DFT results

Substitutional titanium (site 2 of 2) in 4H-germanium in #194 (site fraction 1/32) was studied in HSE06, where its theoretical largest spacing between adjacent energy levels near the Fermi level equals 0.719 eV and its theoretical E<sub>LUMO</sub> − E<sub>HOMO</sub> equals 0.719 eV.
An atomically thin sheet of orthorhombic Ge<sub>2</sub>SSe in #26 (1-layer-thick film) was studied in rev-vdW-DF2, where its m<sub>e</sub>* equals 0.24 m_0.
Hf3TaS2Se6 in P2/m was studied in r2SCAN+SOC, where its density of states N(E) averaged over approximately E<sub>F</sub> ± 0.4 eV equals 0.285 states/eV per atom.
Within rMS-RPBEl, a germanium atom occupying an aluminum lattice site in cubic PdAl in #198 (site fraction 1/16) (remark: doubtful: it includes the strain energy of another functional's geometry) is found to have an energy of substitution of 0.75 eV.
Within r2SCAN, orthorhombic RuCu<sub>3</sub>Ni<sub>5</sub> in #44 is found to have a density of states N(E) averaged over approximately E<sub>F</sub> ± 0.4 eV of 0.881 states/eV per atom, a spin polarization near E<sub>F</sub> of -54.16 %, a polycrystalline shear modulus in the Voigt-Reuss-Hill approximation of 78.37 GPa, a modulus of elasticity (Hill average) of 208.0 GPa, a maximum spin magnetic moment on a single atom of 1.602 Bohr magnetons and an energy of mixing ΔE<sub>mix</sub> (reference states: RuNi<sub>8</sub> and RuCu<sub>8</sub>, both in space group I4/mmm) of 33.30 meV per atom.
NaLa2TlS4 in P2/m was studied in PBEsol, where its polycrystalline shear modulus in the Voigt-Reuss-Hill approximation equals 22.30 GPa, its modulus of elasticity (Hill average) equals 57.15 GPa, its ν<sub>H</sub> equals 0.281, its polycrystalline longitudinal elastic wave velocity v<sub>l</sub> equals 3.865 km s⁻¹, its isotropic aggregate V<sub>S</sub> equals 2.132 km s⁻¹ and its Debye temperature (elastic) equals 236.3 K.
The (11-20) surface plane of hexagonal Ba<sub>3</sub>Sr in #187 (film thickness 8.6 Å) was studied in r2SCAN, where its nearest-neighbor distance averaged over all atoms equals 4.358 Å, its distance between the top and bottom atomic planes of the slab equals 7.329 Å and its shortest interatomic distance d<sub>min</sub> equals 4.283 Å.
A neutral oxygen self-interstitial in tetragonal CsRb<sub>2</sub>IrO<sub>4</sub> in #119 (relative to the pure elements, supercell of 32 atoms) was studied in r2SCAN, where its E<sub>form</sub> equals -0.50 eV.